Relaxed structures from a DFT study of interstitial H at the threading edge (a-type) dislocation in AlN (P63mc)

They can include metastable forms and reference structures, such as a clean host or a free molecule. Learned potentials proposed many of the starting structures, and made any amorphous part.

The defect in the dipole's cell (Al340HN340, charge -1), relaxed in r2SCAN:
681
Lattice="26.4386 0 -0.0002 1.6211 26.9622 -0.0001 0 0 9.9566" pbc="T T T"
Al 19.876 21.945 0.053
N 9.004 9.052 1.822
N 22.246 16.178 1.822
N 25.133 16.339 1.85
N 23.64 18.92 1.829
N 22.156 0.126 1.897
N 18.887 0.187 1.9
N 25.459 0.226 1.895
N 2.349 0.402 1.894
N 15.552 0.393 1.898
N 5.668 0.581 1.897
N 12.238 0.584 1.899
N 8.955 0.667 1.899
N 20.55 2.809 1.894
N 23.78 2.806 1.894
N 0.613 2.906 1.895
N 17.302 2.905 1.898
N 3.93 3.079 1.896
N 13.992 3.095 1.899
N 7.289 3.293 1.9
N 10.639 3.308 1.901
N 18.998 5.516 1.893
N 22.175 5.464 1.89
N 25.359 5.494 1.891
N 2.145 5.614 1.896
N 15.791 5.648 1.899
N 5.439 5.831 1.904
N 12.503 5.876 1.908
N 8.987 6.242 1.932
N 20.664 8.181 1.882
N 23.726 8.16 1.881
N 26.783 8.239 1.882
N 17.626 8.295 1.884
N 3.35 8.423 1.88
N 14.646 8.488 1.882
N 6.234 8.713 1.858
N 11.781 8.768 1.857
N 22.21 10.865 1.872
N 25.199 10.899 1.871
N 19.233 10.966 1.875
N 1.71 11.075 1.875
N 16.303 11.171 1.88
N 4.614 11.333 1.872
N 13.399 11.395 1.873
N 7.505 11.598 1.859
N 10.5 11.619 1.859
N 23.704 13.55 1.857
N 20.748 13.612 1.862
N 26.628 13.722 1.868
N 17.851 13.866 1.878
N 3.089 13.983 1.874
N 14.931 14.063 1.876
N 6.011 14.209 1.871
N 11.999 14.243 1.872
N 9.004 14.296 1.87
N 1.568 16.639 1.871
N 19.401 16.56 1.879
N 16.462 16.742 1.875
N 4.502 16.849 1.874
N 13.51 16.898 1.877
N 7.493 16.963 1.875
N 10.51 16.978 1.876
N 21.078 19.221 1.86
N 26.405 19.282 1.858
N 18.08 19.405 1.87
N 2.907 19.484 1.873
N 15.088 19.55 1.881
N 5.927 19.611 1.879
N 12.049 19.644 1.882
N 8.987 19.666 1.881
N 24.096 21.752 1.902
N 19.949 21.989 1.87
N 27.41 22.02 1.891
N 4.19 22.193 1.887
N 16.822 22.152 1.896
N 7.373 22.299 1.887
N 10.533 22.327 1.888
N 13.68 22.276 1.89
N 22.12 24.386 1.903
N 25.499 24.492 1.897
N 2.406 24.697 1.892
N 18.709 24.673 1.897
N 15.414 24.85 1.896
N 5.697 24.866 1.892
N 8.945 24.964 1.893
N 12.172 24.959 1.894
Al 22.249 17.899 2.432
Al 22.693 20.443 2.411
Al 18.393 21.187 2.442
Al 20.33 23.667 2.443
Al 22.159 1.935 2.472
Al 18.912 1.994 2.473
Al 25.432 2.023 2.473
Al 2.303 2.191 2.475
Al 15.611 2.183 2.475
Al 5.639 2.38 2.476
Al 12.284 2.386 2.476
Al 8.966 2.478 2.476
Al 20.575 4.607 2.476
Al 23.77 4.604 2.475
Al 0.556 4.698 2.477
Al 17.369 4.703 2.478
Al 3.829 4.864 2.48
Al 14.106 4.884 2.481
Al 7.181 5.077 2.503
Al 10.744 5.101 2.498
Al 19.109 7.314 2.48
Al 22.189 7.26 2.478
Al 25.279 7.289 2.479
Al 1.913 7.404 2.482
Al 16.062 7.443 2.483
Al 4.92 7.596 2.485
Al 13.082 7.64 2.486
Al 7.762 7.904 2.489
Al 10.273 7.944 2.496
Al 20.694 9.974 2.477
Al 23.713 9.95 2.476
Al 26.723 10.032 2.478
Al 17.708 10.095 2.479
Al 3.245 10.22 2.478
Al 14.773 10.292 2.478
Al 6.148 10.491 2.475
Al 11.875 10.541 2.476
Al 9.009 10.75 2.474
Al 22.211 12.646 2.47
Al 25.206 12.679 2.471
Al 19.237 12.756 2.475
Al 1.709 12.868 2.474
Al 16.33 12.979 2.475
Al 4.615 13.123 2.475
Al 13.414 13.184 2.476
Al 7.527 13.35 2.478
Al 10.491 13.37 2.479
Al 23.721 15.31 2.461
Al 20.734 15.386 2.466
Al 26.643 15.507 2.468
Al 17.875 15.68 2.472
Al 3.094 15.779 2.473
Al 14.946 15.859 2.475
Al 6.025 15.984 2.477
Al 11.994 16.018 2.478
Al 9.006 16.066 2.478
Al 25.106 18.108 2.452
Al 1.493 18.437 2.469
Al 19.525 18.403 2.454
Al 16.552 18.54 2.471
Al 4.448 18.635 2.474
Al 7.47 18.744 2.476
Al 13.549 18.684 2.476
Al 10.515 18.759 2.477
Al 25.865 21.015 2.45
Al 2.635 21.254 2.465
Al 15.227 21.336 2.471
Al 5.81 21.392 2.47
Al 12.097 21.43 2.474
Al 8.962 21.45 2.473
Al 23.844 23.555 2.456
Al 27.226 23.796 2.464
Al 17.021 23.929 2.464
Al 4.09 23.975 2.468
Al 7.342 24.086 2.471
Al 10.557 24.117 2.473
Al 13.77 24.064 2.472
Al 22.131 26.222 2.465
Al 25.446 26.296 2.468
Al 18.796 26.445 2.468
Al 2.342 26.483 2.471
Al 15.48 26.639 2.473
Al 5.662 26.656 2.472
Al 8.947 26.761 2.473
Al 12.202 26.756 2.473
N 7.729 7.822 4.344
N 10.302 7.845 4.346
N 9.011 10.72 4.331
N 20.714 15.347 4.344
N 23.733 15.279 4.336
N 22.236 17.841 4.295
N 25.107 18.084 4.319
N 22.67 20.519 4.35
N 18.909 2.021 4.386
N 22.162 1.96 4.385
N 25.435 2.05 4.383
N 2.306 2.221 4.384
N 15.608 2.213 4.387
N 5.645 2.409 4.39
N 12.279 2.413 4.392
N 8.966 2.502 4.391
N 20.577 4.621 4.381
N 23.772 4.619 4.38
N 0.555 4.717 4.381
N 17.372 4.718 4.383
N 3.826 4.887 4.386
N 14.11 4.904 4.388
N 7.203 5.114 4.393
N 10.732 5.13 4.396
N 19.114 7.309 4.372
N 22.19 7.259 4.372
N 25.276 7.289 4.371
N 1.902 7.398 4.369
N 16.077 7.431 4.371
N 4.892 7.574 4.364
N 13.114 7.612 4.365
N 23.716 9.94 4.364
N 20.691 9.96 4.365
N 26.731 10.018 4.365
N 17.701 10.074 4.367
N 3.253 10.2 4.365
N 14.769 10.268 4.368
N 6.154 10.464 4.356
N 11.872 10.51 4.356
N 22.209 12.627 4.355
N 19.22 12.729 4.36
N 25.22 12.659 4.356
N 1.728 12.847 4.362
N 16.316 12.953 4.367
N 4.633 13.1 4.362
N 13.4 13.16 4.364
N 7.538 13.329 4.354
N 10.485 13.348 4.354
N 26.659 15.485 4.352
N 17.86 15.651 4.364
N 3.109 15.756 4.363
N 14.933 15.837 4.367
N 6.035 15.968 4.362
N 11.985 16.002 4.364
N 9.007 16.054 4.362
N 1.492 18.416 4.359
N 19.508 18.359 4.355
N 16.547 18.522 4.369
N 4.449 18.624 4.367
N 7.47 18.739 4.369
N 13.545 18.674 4.371
N 10.512 18.754 4.37
N 25.85 21.023 4.377
N 18.364 21.174 4.361
N 2.627 21.261 4.378
N 15.226 21.336 4.378
N 5.807 21.4 4.377
N 12.097 21.434 4.378
N 8.961 21.457 4.377
N 23.84 23.591 4.386
N 20.347 23.748 4.373
N 27.223 23.823 4.381
N 4.091 23.998 4.381
N 17.02 23.955 4.386
N 7.343 24.105 4.381
N 10.558 24.132 4.382
N 13.769 24.08 4.383
N 22.131 26.257 4.391
N 25.449 26.328 4.385
N 2.346 26.515 4.383
N 18.794 26.487 4.385
N 5.667 26.685 4.384
N 15.475 26.668 4.387
N 8.949 26.784 4.385
N 12.2 26.779 4.386
Al 5.428 5.84 4.941
Al 12.521 5.882 4.94
Al 8.998 6.298 4.863
Al 9.007 8.993 4.944
Al 23.586 18.902 4.91
Al 24.054 21.752 4.93
Al 22.156 0.147 4.959
Al 18.884 0.21 4.961
Al 25.459 0.251 4.959
Al 2.348 0.429 4.961
Al 15.553 0.416 4.965
Al 5.67 0.604 4.961
Al 12.24 0.602 4.962
Al 8.958 0.684 4.961
Al 20.549 2.824 4.962
Al 23.781 2.824 4.961
Al 0.612 2.93 4.96
Al 17.302 2.924 4.961
Al 3.929 3.104 4.959
Al 13.996 3.116 4.961
Al 7.291 3.32 4.954
Al 10.641 3.329 4.954
Al 19.003 5.524 4.961
Al 22.176 5.473 4.962
Al 25.356 5.506 4.96
Al 2.136 5.627 4.957
Al 15.804 5.656 4.957
Al 20.665 8.179 4.964
Al 23.726 8.16 4.964
Al 26.78 8.236 4.965
Al 17.63 8.287 4.965
Al 3.344 8.412 4.965
Al 14.655 8.471 4.966
Al 6.238 8.681 4.957
Al 11.778 8.73 4.958
Al 22.208 10.858 4.965
Al 25.204 10.89 4.965
Al 19.226 10.953 4.966
Al 1.72 11.061 4.965
Al 16.296 11.154 4.964
Al 4.627 11.312 4.963
Al 13.391 11.373 4.965
Al 7.519 11.571 4.962
Al 10.492 11.591 4.963
Al 23.708 13.538 4.962
Al 20.737 13.596 4.963
Al 26.638 13.71 4.961
Al 17.842 13.849 4.961
Al 3.104 13.964 4.962
Al 14.921 14.044 4.965
Al 6.026 14.19 4.965
Al 11.99 14.225 4.966
Al 9.006 14.282 4.965
Al 22.241 16.163 4.954
Al 25.129 16.331 4.954
Al 19.4 16.538 4.953
Al 1.572 16.621 4.96
Al 16.463 16.726 4.966
Al 4.508 16.834 4.966
Al 13.507 16.884 4.968
Al 7.496 16.953 4.967
Al 10.51 16.968 4.967
Al 21.104 19.124 4.988
Al 26.365 19.258 4.962
Al 18.107 19.388 4.974
Al 2.887 19.472 4.966
Al 15.1 19.539 4.969
Al 5.92 19.607 4.967
Al 12.054 19.639 4.968
Al 8.986 19.663 4.968
Al 27.385 22.027 4.953
Al 19.84 22.094 5.047
Al 4.179 22.203 4.962
Al 16.837 22.156 4.968
Al 7.371 22.308 4.965
Al 10.538 22.334 4.966
Al 13.693 22.279 4.967
Al 22.118 24.416 4.961
Al 25.488 24.512 4.957
Al 2.399 24.719 4.96
Al 18.711 24.703 4.973
Al 5.695 24.885 4.962
Al 15.423 24.864 4.965
Al 8.948 24.979 4.963
Al 12.177 24.971 4.964
N 6.234 8.713 6.836
N 11.781 8.768 6.835
N 9.004 9.052 6.8
N 7.505 11.598 6.837
N 10.5 11.619 6.837
N 20.748 13.613 6.841
N 23.704 13.551 6.836
N 26.628 13.723 6.845
N 6.011 14.209 6.849
N 11.999 14.243 6.85
N 9.003 14.296 6.848
N 22.246 16.184 6.811
N 25.134 16.34 6.827
N 1.568 16.639 6.849
N 19.398 16.557 6.846
N 23.645 18.908 6.762
N 26.405 19.283 6.843
N 24.116 21.761 6.84
N 19.927 21.994 6.821
N 22.156 0.125 6.876
N 18.887 0.186 6.878
N 25.46 0.226 6.873
N 2.349 0.402 6.872
N 15.553 0.392 6.877
N 5.668 0.581 6.875
N 12.238 0.584 6.877
N 8.955 0.667 6.877
N 20.55 2.809 6.872
N 23.779 2.805 6.872
N 0.613 2.906 6.873
N 17.302 2.905 6.876
N 3.93 3.079 6.875
N 13.993 3.095 6.878
N 7.289 3.293 6.878
N 10.639 3.308 6.88
N 18.998 5.516 6.871
N 22.175 5.464 6.869
N 25.359 5.494 6.87
N 2.145 5.614 6.875
N 15.791 5.648 6.878
N 5.439 5.831 6.882
N 12.503 5.876 6.886
N 8.987 6.242 6.911
N 20.664 8.181 6.861
N 23.726 8.16 6.86
N 26.783 8.239 6.86
N 17.626 8.295 6.863
N 3.35 8.423 6.858
N 14.646 8.488 6.86
N 22.21 10.866 6.85
N 25.199 10.899 6.85
N 19.233 10.966 6.853
N 1.71 11.075 6.853
N 16.303 11.171 6.857
N 4.614 11.333 6.85
N 13.399 11.395 6.851
N 17.851 13.865 6.854
N 3.089 13.983 6.852
N 14.93 14.062 6.854
N 16.461 16.74 6.854
N 4.502 16.849 6.852
N 13.51 16.898 6.855
N 7.493 16.963 6.854
N 10.51 16.978 6.855
N 21.067 19.213 6.851
N 18.079 19.401 6.851
N 2.907 19.484 6.851
N 15.087 19.55 6.858
N 5.927 19.611 6.857
N 12.049 19.644 6.86
N 8.987 19.666 6.859
N 27.415 22.023 6.856
N 16.822 22.15 6.857
N 4.191 22.194 6.863
N 7.373 22.299 6.865
N 10.534 22.328 6.866
N 13.681 22.276 6.865
N 22.121 24.381 6.886
N 25.5 24.492 6.874
N 2.407 24.698 6.869
N 18.71 24.671 6.879
N 15.414 24.848 6.872
N 5.697 24.866 6.87
N 8.946 24.964 6.871
N 12.172 24.959 6.872
Al 22.21 12.647 7.449
Al 23.722 15.313 7.443
Al 20.731 15.388 7.446
Al 26.644 15.507 7.447
Al 22.249 17.911 7.422
Al 25.103 18.108 7.436
Al 1.495 18.436 7.449
Al 22.826 20.445 7.45
Al 25.887 21.024 7.431
Al 18.374 21.18 7.447
Al 2.638 21.256 7.44
Al 15.225 21.337 7.45
Al 5.811 21.392 7.447
Al 23.855 23.552 7.441
Al 27.23 23.797 7.442
Al 17.017 23.926 7.446
Al 4.091 23.975 7.446
Al 7.342 24.087 7.449
Al 13.769 24.063 7.45
Al 22.131 26.22 7.448
Al 25.447 26.296 7.446
Al 2.343 26.483 7.448
Al 5.662 26.656 7.449
Al 22.159 1.935 7.451
Al 18.912 1.993 7.453
Al 25.432 2.023 7.452
Al 2.303 2.191 7.453
Al 15.611 2.182 7.455
Al 5.639 2.38 7.454
Al 12.284 2.385 7.455
Al 8.966 2.478 7.454
Al 20.575 4.607 7.454
Al 23.77 4.604 7.454
Al 0.556 4.698 7.456
Al 17.369 4.703 7.456
Al 3.829 4.864 7.459
Al 14.106 4.884 7.46
Al 7.181 5.077 7.481
Al 10.744 5.101 7.476
Al 19.109 7.314 7.458
Al 22.189 7.26 7.456
Al 25.279 7.289 7.457
Al 1.913 7.404 7.461
Al 16.062 7.443 7.461
Al 4.92 7.596 7.463
Al 13.082 7.64 7.464
Al 7.762 7.905 7.468
Al 10.273 7.944 7.474
Al 20.694 9.974 7.455
Al 23.713 9.951 7.454
Al 26.723 10.032 7.456
Al 17.708 10.095 7.457
Al 3.245 10.22 7.456
Al 14.773 10.291 7.457
Al 6.148 10.491 7.453
Al 11.875 10.541 7.454
Al 9.009 10.75 7.452
Al 25.206 12.68 7.451
Al 19.237 12.757 7.453
Al 1.709 12.868 7.452
Al 16.33 12.978 7.453
Al 4.615 13.123 7.453
Al 13.413 13.184 7.455
Al 7.527 13.35 7.457
Al 10.491 13.369 7.457
Al 17.874 15.678 7.45
Al 3.094 15.778 7.452
Al 14.944 15.858 7.455
Al 6.025 15.984 7.456
Al 11.993 16.018 7.457
Al 9.006 16.066 7.457
Al 19.514 18.39 7.455
Al 16.547 18.537 7.453
Al 4.449 18.635 7.453
Al 7.47 18.744 7.454
Al 13.548 18.684 7.455
Al 10.515 18.759 7.455
Al 12.097 21.43 7.451
Al 8.962 21.45 7.451
Al 20.336 23.659 7.452
Al 10.557 24.117 7.451
Al 18.797 26.443 7.455
Al 15.479 26.638 7.451
Al 8.947 26.761 7.451
Al 12.202 26.756 7.451
N 22.19 7.259 9.35
N 25.276 7.289 9.349
N 1.902 7.399 9.348
N 16.077 7.43 9.35
N 4.892 7.574 9.342
N 13.114 7.611 9.343
N 7.728 7.822 9.322
N 10.302 7.845 9.324
N 23.715 9.941 9.342
N 20.691 9.961 9.344
N 26.729 10.019 9.343
N 17.701 10.074 9.346
N 3.253 10.2 9.344
N 14.768 10.266 9.346
N 6.154 10.463 9.334
N 11.872 10.509 9.334
N 9.011 10.719 9.309
N 22.208 12.629 9.334
N 19.22 12.728 9.339
N 25.216 12.663 9.334
N 1.727 12.846 9.34
N 16.313 12.948 9.345
N 4.633 13.1 9.341
N 13.398 13.159 9.342
N 7.538 13.329 9.332
N 10.484 13.348 9.332
N 23.724 15.292 9.316
N 20.709 15.35 9.322
N 26.66 15.482 9.33
N 17.849 15.637 9.342
N 3.109 15.755 9.341
N 14.926 15.833 9.345
N 6.035 15.967 9.34
N 11.982 16.001 9.342
N 9.006 16.053 9.34
N 22.208 17.887 9.283
N 25.11 18.078 9.305
N 19.453 18.313 9.343
N 1.499 18.414 9.337
N 16.519 18.515 9.346
N 4.452 18.624 9.345
N 7.47 18.738 9.347
N 13.534 18.673 9.349
N 10.509 18.753 9.348
N 22.969 20.514 9.302
H 20.672 20.704 9.346
N 18.255 21.183 9.347
N 18.909 2.015 9.365
N 22.161 1.957 9.363
N 25.436 2.052 9.361
N 2.307 2.223 9.362
N 15.609 2.208 9.366
N 5.645 2.41 9.368
N 12.279 2.413 9.37
N 8.966 2.503 9.369
N 20.576 4.619 9.359
N 23.771 4.618 9.358
N 0.555 4.718 9.359
N 17.372 4.717 9.362
N 3.827 4.887 9.364
N 14.111 4.903 9.367
N 7.203 5.114 9.371
N 10.732 5.13 9.374
N 19.114 7.309 9.351
N 25.933 21.043 9.356
N 2.649 21.264 9.355
N 15.195 21.34 9.356
N 5.812 21.4 9.355
N 12.087 21.435 9.355
N 8.959 21.457 9.355
N 23.869 23.59 9.369
N 20.344 23.694 9.368
N 27.237 23.831 9.36
N 4.095 24.001 9.359
N 17.005 23.958 9.365
N 7.344 24.106 9.359
N 10.556 24.134 9.36
N 13.763 24.083 9.362
N 22.13 26.244 9.37
N 25.454 26.333 9.363
N 2.349 26.52 9.361
N 18.797 26.469 9.368
N 5.668 26.687 9.363
N 15.473 26.67 9.365
N 8.949 26.785 9.364
N 12.199 26.78 9.364
Al 8.998 6.298 9.841
Al 22.155 0.141 9.936
Al 18.883 0.201 9.939
Al 25.461 0.253 9.937
Al 2.35 0.431 9.94
Al 15.557 0.407 9.942
Al 5.67 0.605 9.939
Al 12.24 0.603 9.94
Al 8.957 0.685 9.939
Al 20.548 2.822 9.94
Al 23.78 2.823 9.939
Al 0.613 2.931 9.939
Al 17.302 2.921 9.939
Al 3.929 3.105 9.938
Al 13.997 3.114 9.938
Al 7.291 3.32 9.932
Al 10.641 3.33 9.933
Al 19.003 5.523 9.939
Al 22.175 5.472 9.94
Al 25.356 5.506 9.939
Al 2.136 5.627 9.935
Al 15.804 5.655 9.935
Al 5.428 5.84 9.92
Al 12.521 5.881 9.918
Al 20.665 8.179 9.943
Al 23.725 8.16 9.942
Al 26.78 8.237 9.943
Al 17.63 8.286 9.944
Al 3.344 8.412 9.943
Al 14.655 8.47 9.944
Al 6.238 8.681 9.935
Al 11.778 8.73 9.936
Al 9.007 8.993 9.922
Al 22.208 10.86 9.943
Al 25.203 10.893 9.943
Al 19.226 10.953 9.944
Al 1.72 11.061 9.943
Al 16.295 11.151 9.943
Al 4.627 11.312 9.941
Al 13.39 11.372 9.943
Al 7.519 11.57 9.941
Al 10.492 11.591 9.942
Al 23.704 13.546 9.939
Al 20.737 13.6 9.94
Al 26.638 13.709 9.94
Al 17.838 13.843 9.94
Al 3.104 13.963 9.941
Al 14.919 14.042 9.943
Al 6.026 14.189 9.943
Al 11.989 14.224 9.944
Al 9.006 14.281 9.943
Al 22.228 16.191 9.922
Al 25.131 16.33 9.932
Al 19.383 16.529 9.936
Al 1.572 16.621 9.938
Al 16.457 16.722 9.942
Al 4.508 16.834 9.944
Al 13.504 16.883 9.946
Al 7.496 16.953 9.945
Al 10.508 16.968 9.945
Al 23.592 18.905 9.92
Al 21.025 19.197 9.927
Al 26.373 19.264 9.932
Al 18.075 19.39 9.939
Al 2.892 19.473 9.944
Al 15.086 19.543 9.946
Al 5.921 19.607 9.946
Al 12.048 19.64 9.947
Al 8.985 19.664 9.946
Al 24.159 21.754 9.931
Al 27.423 22.036 9.941
Al 4.189 22.206 9.942
Al 7.372 22.309 9.943
Al 10.533 22.335 9.944
Al 13.678 22.283 9.946
Al 22.115 24.391 9.935
Al 25.498 24.519 9.935
Al 2.405 24.726 9.939
Al 18.722 24.664 9.946
Al 5.697 24.888 9.941
Al 15.419 24.867 9.943
Al 8.947 24.98 9.942
Al 12.174 24.974 9.942
Al 16.803 22.161 9.952
